Simulation summary

harmonic transition-state theory on optB88-vdW//rev-vdW-DF2 gives the reaction MoCp(CO)2(NO)* → Mo(CO)2(NO)* + (Cp)* on Mo(321) precovered with 1.8 (Cp) per nm² (1.67 nm² surface supercell) (remark: the same calculation in rev-vdW-DF2 missed its lab check on clean surfaces' barriers; an adsorbed state may be short-lived; the barrier may be far too high, as the path may not begin at the reactant's lowest pose; may be too fast, as any rise to the separated fragments isn't counted) a log10 of the forward rate constant in s⁻¹ (200 °C) of -3.9, a log10 of the forward rate constant in s⁻¹ (300 °C) of -0.8 and a log10 of the forward rate constant in s⁻¹ (400 °C) of 1.3.

harmonic transition-state theory on RPBE//rev-vdW-DF2 predicts that the reaction AlF2I* → AlFI* + F* on Al-terminated Al3Ta(110) has a log10 of the forward rate constant in s⁻¹ (200 °C) of 5.5, a log10 of the forward rate constant in s⁻¹ (300 °C) of 6.8, a log10 of the forward rate constant in s⁻¹ (400 °C) of 7.8, a log10 of the backward rate constant in s⁻¹ (300 °C, per site at unit coverages) of 12.4 and a log10 of the reaction probability per collision from the gas (300 °C) of 0.0.

harmonic transition-state theory on r2SCAN+rVV10//rev-vdW-DF2 gives the reaction CHCHCCHCHO* + O* → CCHCCHCHO* + OH* on the Ru(0001) surface (remark: the same calculation in rev-vdW-DF2 missed its lab check on barriers) a log10 of the forward rate constant in s⁻¹ (200 °C, per site at unit coverages) of -2.6, a log10 of the forward rate constant in s⁻¹ (300 °C, per site at unit coverages) of 0.3, a log10 of the forward rate constant in s⁻¹ (400 °C, per site at unit coverages) of 2.3 and a log10 of the backward rate constant in s⁻¹ (300 °C, per site at unit coverages) of 4.5.

harmonic transition-state theory on optB88-vdW//rev-vdW-DF2 gives the reaction TiBr* → Ti* + Br* on Al-terminated γ-TiAl(110) (remark: the same calculation in rev-vdW-DF2 missed its lab check on barriers) a log10 of the forward rate constant in s⁻¹ (200 °C) of 2.8, a log10 of the forward rate constant in s⁻¹ (300 °C) of 4.5, a log10 of the forward rate constant in s⁻¹ (400 °C) of 5.6 and a log10 of the backward rate constant in s⁻¹ (300 °C, per site at unit coverages) of 12.1.